{"compound": "low-density amorphous InGaZnO4 (5.53 g/cm³)", "system": "H atom (neighbours Zn at 1.78 Å (which has 4 O), In at 2.15 Å (6 O); nearest O at 2.10 and 2.46 Å) at interstitial H (charge 0; as H on metal; nearest metals Zn at 1.8 Å, In at 2.2 Å, In at 3.0 Å, Zn at 3.1 Å and Zn at 3.3 Å)", "method": "HSE06 on r²SCAN geometries", "remark": "a learned potential made the glass; the structure isn't a minimum in HSE06; this form is never the stable one in HSE06", "isotropic hyperfine constant A_iso of ¹H [MHz]": 869, "¹H hyperfine coupling tensor principal component (smallest in magnitude) [MHz]": 864, "middle eigenvalue of the ¹H hyperfine matrix (ordered by magnitude) [MHz]": 870, "¹H hyperfine interaction along the principal axis of strongest coupling [MHz]": 874}